DFT results

HSE06 hybrid DFT predicts that boron substituting for silicon (B_{Si}) in β-Si₃N₄ (charge 0, spin 1/2, about Cs symmetry, nucleus: N with 1 B at 1.58 Å and 2 Si at 1.73 Å, 2.64 Å from the atom with the most spin, mean of 2 alike) has a ¹⁴N principal hyperfine coupling constant (smallest in magnitude) of 0.84 MHz, a ¹⁴N A-tensor eigenvalue of intermediate magnitude of 0.92 MHz, a principal ¹⁴N hyperfine coupling constant of largest magnitude of 4.73 MHz and a core polarisation term of the ¹⁴N isotropic HFCC of -1.09 MHz. HSE06 hybrid DFT gives oxygen substituting for nitrogen paired with a missing gallium atom (O_{N}–V_{Ga}) in GaN (charge +1, spin 3/2, about Cs symmetry, nucleus: N with 4 Ga at 1.94 to 1.96 Å, 2.98 Å from the atom with the most spin, mean of 2 alike) (remark: a state with opposed spins is lower; the ground state is unsure) a ¹⁴N principal hyperfine coupling constant (smallest in magnitude) of 0.84 MHz, a ¹⁴N A-tensor eigenvalue of intermediate magnitude of 0.85 MHz, a principal ¹⁴N hyperfine coupling constant of largest magnitude of 3.31 MHz and a core polarisation term of the ¹⁴N isotropic HFCC of -0.78 MHz.